Computed values

Task: estimate the r2SCAN+U+rVV10 result for FeCs5O4 (space group P21/c, #14).
Answer: electron mass (at 7° from the normal to the ab plane) 0.46 m_e, electron mass (along b) 0.49 m_e and electron mass (at 7° from a) 0.50 m_e

Task: estimate the r2SCAN+rVV10 result for C2H3N3OS (space group P-1).
Answer: electron mass (at 4° from the normal to the ab plane) 2.6 m_e, electron mass (at 4° from b) 5.9 m_e and electron mass (at 9° from a) 14 m_e